RPBE + transition-state theory with a kT/h prefactor run on regular Si-N bond near the interface of nitrided SiO2 on 4H-SiC(11-20), 0.8 Å into the 4H-SiC from interface 1, total charge 0, reaction: among the atoms of Si-N + H2O, a step that breaks Si-O and O-H and forms Si-O, Si-O and N-H (remark: one path at one site in one model; a more direct path may be much lower; not checked against measurements) finished: log10 of the zero-point-corrected forward rate per second (at 125 °C) = -10.8, log10 of the zero-point-corrected forward rate per second (at 400 °C) = -0.9, log10 of the zero-point-corrected reverse rate per second (at 125 °C) = -3.0, log10 of the zero-point-corrected reverse rate per second (at 400 °C) = 3.8